* Ta3W5 in Pmm2: r2SCAN+SOC volume 16.9 Å³/atom
* YLuSi2O7 in C2: GGA-PBEsol lowest optical phonon at the zone centre (negative if imaginary) 99.63 cm⁻¹, mean electronic relative permittivity 3.309, long-wavelength refractive index (mean over directions) 1.819
* TiIrRhSn in I-4m2: GGA-PBEsol volume 15.4 Å³/atom
* CdB2GeO6 in R-3: GGA-PBEsol calculated smallest direct gap 3.785 eV
* SrZn2SnSi in I4mm: HSE calculated band gap 0.00 eV
* Zr2MgAl in Pmmm: GGA-PBEsol formation energy -0.20 eV/atom
* AlGaTe3 in Cmc21: rVV10 formation energy -0.31 eV/atom
* β-PdCu: LDA (remark: without LO-TO splitting) highest zone-center phonon 230 cm-1
* Ag3AuSe2 in R32, +1% [11-20] uniaxial strain: r²SCAN energy relative to the unstrained cell 0.158 meV/atom, uniaxial stress, positive in tension 0.234 GPa
* mercuric peroxide in Pa-3: r2SCAN+D4 calculated band gap 0.00 eV
* TaPt in P4/nmm: r²SCAN volume 16.7 Å³/atom
* BaSrCdMoO6 in F-43m, in the BaSrZnMoO6 lattice: r²SCAN static dielectric constant 53.2
* Ba2IrZnO6 in Fm-3m, -2% biaxial strain in the (001) plane: GGA-PBEsol (remark: not the ground state; doubtful: two programs disagree under PBEsol) density of states within about 0.2 eV of the Fermi level 0.387 states/eV per atom
* AsSeBr in R3m: rev-vdW-DF2 elastic constant C13 11.01 GPa, elastic constant C33 33.38 GPa, elastic constant C44 6.89 GPa, Poisson's ratio (Hill average) 0.283
* Ti3Mo2Zr3C8 in P3m1: GGA-PBEsol calculated band gap 0.00 eV
* NaBe4As3 in P4/mmm: MACE-MPA-0+D3(BJ) (machine-learned potential) (remark: without LO-TO splitting) highest zone-center phonon 518 cm-1
* KScTe2 in P63/mmc: BEEF-vdW hole mass (harmonic mean over directions) 0.354 m_e, shear modulus (Hill average) 17.42 GPa, Young's modulus (Hill average) 43.69 GPa, elastic constant C11 53.72 GPa, elastic constant C12 18.60 GPa
* CdHg2S2Se in Cmc21: PET-OMAD-S (machine-learned potential) volume 26.2 Å³/atom
* Mo3AlGa2Sb3 in Fmm2, (100) in-plane biaxial strain of -2.4%: r²SCAN volume 16.5 Å³/atom
* ordered In0.75Al0.25Sb0.5As0.5 in R3m, (0001) in-plane biaxial strain of +2.4%: r²SCAN strain normal to the (0001) plane -1.301 %
* NaCu3S2 in P-3m1: GGA-PBEsol (remark: doubtful) static dielectric constant 14.1
* LaTiNi2 in Amm2, on the lattice of LaScNi2: GAM (remark: doubtful: the average over energy may be far from the value at the Fermi level itself, and can even change the other way) density of states within about 0.2 eV of the Fermi level 1.490 states/eV per atom
* ordered Sn2.5Ge0.5C2 in I-4m2: PET-MAD-S 1.6 (machine-learned potential) lowest optical phonon at the zone centre (negative if imaginary) 52.70 cm⁻¹
* Ti3MoAl2 in P-3m1: SCAN+rVV10 calculated band gap 0.00 eV
* La2OTe2 in Ibam: SCAN+rVV10 volume 28.1 Å³/atom
* In2SnPb in F222: AM05 density of states within about 0.4 eV of the Fermi level 0.489 states/eV per atom, energy of mixing from InSn and InPb in the I41/amd structure 4.758 meV/atom
* zinc-blende beryllium monoxide, (110) in-plane biaxial strain of +2%: GGA-PBEsol calculated band gap 6.55 eV [experiment: unstrained BeO (P63mc): band gap 10.6 eV]
* Ca3Zn2Ga in P4/mmm, +0.5% biaxial strain in the (100) plane: HSE (remark: without LO-TO splitting) highest zone-center phonon 181 cm-1
* La3AuGa2 in P4/mmm, -2.25% equibiaxial strain in (001), other strain components zero: r2SCAN+rVV10 calculated band gap 0.00 eV
* wolframite-type nickel tungsten oxide: MACE-MPA-0 (machine-learned potential) (remark: not the ground state) lowest optical phonon at the zone centre (negative if imaginary) 107.4 cm⁻¹
* ordered CsNa0.75Li0.25Se in I-42m: HSE calculated band gap 3.11 eV
* AgPdCuSn in I-4m2: MACE-MPA-0 (machine-learned potential) (remark: without LO-TO splitting) highest zone-center phonon 165 cm-1